{"formula": "zinc-blende SiGe", "case": "tin incorporated on the germanium sublattice paired with a silicon-site vacancy, an ordered alloy, charge -2, atom: Si with 3 Ge at 2.40 to 2.44 Å and 1 Sn at 2.74 Å, 2.3 Å from the defect", "xc": "r²SCAN", "remark": "leaves out electrons in basins with no nucleus", "QTAIM atomic charge of Si in the ground state [e]": 0.18, "change in Si Bader charge relative to the perfect crystal [e]": -0.17}
{"formula": "hydroxylated α-Al₂O₃(0001) (15.3 bridging OH/nm²)", "case": "C atom (in C7H9Ru; bonded to 3 H and C) of the adsorbed product of the step O-H* + Ru(EtCp)2 → O-Ru(EtCp)* + EtCpH, surface concentration Γ = 0.73 nm⁻²", "xc": "r2SCAN ΔSCF on r2SCAN+rVV10 geometries", "remark": "its lab check passed, but had no case like this; the product may have lower forms", "binding energy Eb of the carbon 1s level with respect to the vacuum level of the surface without adsorbates (calibrated to one measured line) [eV]": 289.25}
{"formula": "aqueous conversion of [Ce(C6H5O7)(H2O)6] (capped square antiprismatic, doublet, ligand bound by 1 alcohol OH and 2 carboxyl O, protonated at coordinated alcohol O) to [Ce(C6H5O7)(H2O)5] (dodecahedral, doublet, ligand bound by 3 carboxyl O, protonated at alcohol O)", "case": "balanced by liquid water; ligand, in any protonation state: citrate", "xc": "ωB97M-V/SMD//B3LYP-D4 with no outer waters", "remark": "not checked against measurements", "standard Gibbs energy change at 25 °C [kJ/mol]": -2.2}
{"formula": "SiO₂ in non-crystalline form", "case": "reaction Si-O + H2S → Si-SH + H-O of one molecule with one Si-O bond, for one 1.63 Å Si–O bond chosen for its low-energy transition state, attacked Si coordinated by 4 O, leaving O by 2 Si, Si–O–Si angle 117°", "xc": "rev-vdW-DF2 on r2SCAN+rVV10 geometries", "remark": "the same calculation in r2SCAN+rVV10 missed its lab check on reaction energies; a learned potential made the glass", "product-state energy with the free molecule plus empty glass as the zero of energy (negative = more stable) [eV]": 0.56}
{"formula": "interstitial O in a non-crystalline In-Ga-Zn mixed oxide (In:Ga:Zn = 1:3:2 by moles of metal)", "case": "site with a peroxide configuration at q = 0, O–Ga and O–In bonds of 1.89 and 2.13 Å on one O and 1.93 and 2.55 Å on the other, respectively, EF at the CBM, referenced to ½O₂", "xc": "r²SCAN", "remark": "a learned potential made the glass; not checked against measurements, and a related check on crystals missed; a single hole may be bound too weakly; one site in one model", "E^f (q = -1) [eV]": 0.14}
{"formula": "4H-silicon carbide", "case": "copper incorporated on the silicon sublattice, 4H polytype, charge 0, spin 3/2, on the hexagonal site of Si, about C3v symmetry, nucleus: C with 4 Si at 1.88 to 1.90 Å, 4.77 Å from the atom with the most spin, mean of 3 alike", "xc": "r2SCAN on HSE06 geometries", "remark": "in a test radical the isotropic part was over 25% off the all-electron value", "¹³C isotropic hyperfine parameter a_iso [MHz]": 3.91, "¹³C anisotropic hyperfine parameter b (A∥ = a + 2b) [MHz]": 1.17}
{"formula": "monoclinic ZrO₂(1̄11), hydroxylated (4.5 bridging OH per nm²)", "case": "reaction [C2H3O2]* + Ru(tmm)(CO)3 → [C2H3O2]Ru(tmm)(CO)2* + CO (Ru(tmm)(CO)3 = tricarbonyl(trimethylenemethane)ruthenium) at a full inhibitor layer of acetic acid (bound by AcOH + OH* → C2H3O2* + H2O; 4.5 per nm²), less one molecule per cell,, 1.33 nm² surface unit cell", "xc": "r2SCAN+rVV10", "remark": "an unconfirmed saddle", "atoms-in-molecules (AIM) charge of the reacting O atom at the transition state [e]": -1.25, "atoms-in-molecules (AIM) charge of the reacting Ru atom at the transition state [e]": 0.90, "atoms-in-molecules (AIM) charge of the reacting C atom at the transition state [e]": 1.15}
{"formula": "amorphous InGaZnO₄ quenched at 270 K/ps", "case": "Ga atom (bonded to 4 O and 1 H; to 4 O without the defect; 1.57 Å from the defect) at an O vacancy holding one H (charge -1; as H on metal; the missing O was bonded to 2 In and 1 Ga; nearest metals Ga at 1.6 Å, In at 2.1 Å, In at 2.7 Å, Ga at 3.5 Å and Ga at 3.6 Å)", "xc": "r²SCAN", "remark": "not checked against measurements; a learned potential made the glass; it may ionize in a larger cell; metals trap two of the electrons, and in HSE06 such forms are almost never as stable as charge +1; without the cell's charged background, about 0.2 eV higher per unit of positive charge; with the core hole its sign may differ", "Ga 1s XPS binding energy shift (initial-state approximation) referenced to the mean of all Ga sites in the defect-free film [eV]": 0.33, "Ga 1s binding energy shift without final-state effects, relative to the same atom in the absence of the defect [eV]": 0.02}